Calculated properties

## Y₆Pd₅Pt (space group Cmmm, no. 65)
r2SCAN meta-GGA results
imaginary part of the interband dielectric function at 3 eV: 5.2
imaginary part of the interband dielectric function at 5 eV: 12

## MnO(PO4) (space group C2/c)
r²SCAN+U shifted to the HSE06 gap results
n (λ = 589 nm, E at 6° to b): 2.26
refractive index for 589 nm light polarised at an angle of 6° to the a-axis: 2.31
refractive index at 589 nm nearly normal to the ab plane: 2.37

## CsRbFe2I8 (space group C2/m)
r²SCAN+U+rVV10 results
average QTAIM charge of Cs: 0.84 e
average QTAIM charge of Rb: 0.88 e
average QTAIM charge of Fe: 1.15 e
average QTAIM charge of I: -0.50 e

## double perovskite cesium sodium scandium chloride
r²SCAN+rVV10 results
Cs 5p orbital occupancy per atom: 6.0
mean energy of the filled cesium 5p states measured from the valence band edge: -5.75 eV
Sc 3d orbital occupancy per atom: 1.5
Cl 3p orbital occupancy per atom: 5.6
mean energy of the filled chlorine 3p states measured from the valence band edge: -1.15 eV

## Co₃Mn₃V₂O₁₆ (space group P1, no. 1)
r²SCAN+U results
electron effective mass along a direction 20° from [001]: 16 m_0
effective electron mass at 8° to the a direction: 28 m_0
effective electron mass at 21° to the b* axis: 48 m_0

## Y₂Fe₃Ir (space group P6₃/mmc, no. 194)
r2SCAN meta-GGA results
DOS at the Fermi level: 0.55 per eV per atom

## Ti₂CrIr₂PdAl₂ (space group P4̄m2, no. 115)
r2SCAN meta-GGA results
N(E_F) with SOC: 0.44 per eV per atom

## K3Os(SO2)(CN)4·H2O (space group P-1)
r²SCAN+rVV10 results
rigidity modulus: 12.9 GPa
Young's modulus of elasticity: 34.0 GPa
Poisson ratio: 0.32
density ρ: 3.00 g/cm3
modulus of hydrostatic compression: 30.5 GPa
universal anisotropy index A^U: 0.40

## Ta₅MnFe₄ (space group P4/mmm, no. 123)
r2SCAN meta-GGA results
saturation magnetic polarisation J_s: 0.31 T
spin polarisation at the Fermi level: 67 %

## Cu₂CoB₂O₆ (space group P2₁/c, no. 14)
r²SCAN+U results
electron effective mass m*: 13.00 m_0

## Ca₂Cu₂Si₃ (space group Cmcm, no. 63)
r2SCAN meta-GGA results
Cu 3d orbital occupancy per atom: 9.7
occupied Cu 3d band center relative to the Fermi level: -3.19 eV
Si 3p orbital occupancy per atom: 3.5
occupied Si 3p band center relative to the Fermi level: -2.85 eV

## TaNbPt₂Ga₂ (space group Pm, no. 6)
r2SCAN meta-GGA results
mean Bader atomic volume of tantalum: 14.8 Å3
mean Bader atomic volume of niobium: 14.6 Å3
mean Bader atomic volume of platinum: 24.7 Å3
mean Bader atomic volume of gallium: 15.2 Å3